First-principles data

When a Hf-on-Y substitution (HfY) (next to 3 Si and 3 Te) in Y8Si3PTe4 (space group R-3m) (1 in 16) is calculated with v2-sregTM, the density of states N(E) averaged over approximately EF ± 0.4 eV is 0.248 states/eV per atom. When the (110) surface of Hf3Ru2Ni (space group P4/mmm) (4.5 Å film) is calculated with optPBE-vdW, the density of states N(E) averaged over approximately EF ± 0.2 eV is 0.616 states/eV per atom. We ran HSE12s on a Mg-on-Sn substitution (MgSn) in AuInSn (space group P42/mmc) (1 in 8) and found that its density of states N(E) averaged over approximately EF ± 0.4 eV is 0.322 states/eV per atom. When a Bi-on-Sn substitution (BiSn) in stannite-type Cu2CoSnSe4 (1 in 4) is calculated with MACE-MPA-0 (machine-learned potential), the energy of substitution is 0.6 eV. When a S-on-B substitution (SB) in AlB2-type ZrB2 (1 in 16) is calculated with mBEEF, the energy of substitution is 4.3 eV. We ran MACE-MPA-0 (machine-learned potential) on Mg2ScZn (space group P4mm) and found that its minimum optical phonon frequency ω_min at the Γ point (imaginary modes negative) is 130.6 1/cm. When a sheet of ScSbS3 (space group P21/m) (2 layers) is calculated with HSE06+D3(BJ), the computed smallest direct gap is 1.791 eV. When AgNCO (space group R-3) is calculated with HSE06, the computed largest energy gap near the Fermi level is 4.230 eV and the computed occupied-unoccupied gap is 4.230 eV. When HfMnIr2 (space group Fm-3m) is calculated with r2SCAN, the magnetic moment per atom is 1.3 μ_B/atom. When a Se-on-Te substitution (SeTe) (site 1 of 4) in TiMoTe4 (space group P-3m1) (1 in 24) is calculated with r2SCAN-L, the density of states N(E) averaged over approximately EF ± 0.4 eV is 0.345 states/eV per atom. When a neutral C interstitial defect (C_i) in Th7Te12 (space group P-6) (38-atom cell) is calculated with HSEsol, the density of states N(E) averaged over approximately EF ± 0.4 eV is 0.175 states/eV per atom. We ran WC on an Y-on-La substitution (YLa) in LaTiPO (space group P4/nmm) (1 in 8) (remark: doubtful: it includes the strain energy of another functional's geometry) and found that its energy of substitution is 0.0 eV. When SrCu2Se2 (space group P-3m1) is calculated with PBEsol, the mh* (harmonic average over directions) is 0.183 m0. We ran HSE06 on the (010) surface of NiAgCu2Al6 (space group Cm) (8.2 Å film) and found that its density of states N(E) averaged over approximately EF ± 0.2 eV is 0.218 states/eV per atom. When the (110) surface of LaSc5Al4 (space group P4/mmm) (9.5 Å film) is calculated with HSE06 (remark: doubtful: it includes the strain energy of another functional's geometry), the surface energy per unit area is 1.2 J m⁻². When BeZn2Te3 (space group P3m1) is calculated with HSE06, the computed band gap is 2.7 eV. When neutral antisite Si on the Ru sublattice (SiRu) in Zr3MoRu2Si3 (space group Cm) (27-atom cell) is calculated with MVS, the density of states N(E) averaged over approximately EF ± 0.4 eV is 0.369 states/eV per atom. When a neutral vacancy on the Pt sublattice (VPt) (site 2 of 3) in Ba2Pt4NiGe3 (space group P-4m2) (30-atom cell, from the pure elements) is calculated with HSE06 (remark: doubtful: it includes the strain energy of another functional's geometry), the ΔEf is 1.4 eV. We ran LDA on the (110) surface of PuRu (space group Pm-3m) (7.0 Å film) (remark: doubtful) and found that its vacuum work function is 3.4 eV. When the (11-20) surface of Ru6Pt (space group R-3m) (6.7 Å film) is calculated with optB88-vdW, the vacuum work function is 4.9 eV. We ran r2SCAN on a neutral B interstitial in RhZn15 (space group P312) (48-atom cell) and found that its largest host-atom relaxation distance is 0.234 Å. We ran r2SCAN-L on MnIrCoGe (space group F-43m) and found that its density of states N(E) averaged over approximately EF ± 0.4 eV is 0.274 states/eV per atom, its spin polarization near the Fermi level is 91.06 % and its highest spin moment of any atom is 3.378 μB. We ran r2SCAN-L on a neutral vacancy on the Zr sublattice (VZr) (site 2 of 4) in Zr2B (space group R3m) (24-atom cell, Zr-rich) (remark: doubtful: it includes the strain energy of another functional's geometry) and found that its ΔEf is 3.8 eV. When VW2Ge3Si3 (space group I4mm) is calculated with r2SCAN, the volume is 14 Å³ per atom. When KTl2Br3 (space group Immm) is calculated with mBEEF, the mh* (harmonic average over directions) is 0.776 m0. When AuCu2InSn4 (space group P-3m1) is calculated with HSE12, the density of states N(E) averaged over approximately EF ± 0.4 eV is 0.342 states/eV per atom. We ran HSE06 on RhTeBr (space group R3m) and found that its electron effective mass is 0.54 m0. We ran EAM (force field) on W2PdPt5 (space group C222) and found that its volume is 16 Å³ per atom. We ran r2SCAN on a F-on-O substitution (FO) (site 2 of 6) in MgScTaO5 (space group Amm2) (1 in 30) and found that its energy of substitution is 1.8 eV. When Ir5InAl4 (space group P4/mmm) is calculated with BLYP, the computed band gap is 0.0 eV. We ran HSE12s on Fe2CoPd3 (space group P4/mmm) and found that its magnetic moment per atom is 1.7 μ_B/atom. When an As-on-Se substitution (AsSe) in La2OSeF2 (space group R-3m) (1 in 6) is calculated with r2SCAN+D3(BJ), the total spin moment ms of the cell is 1 μB and the highest spin moment of any atom is 0.617 μB.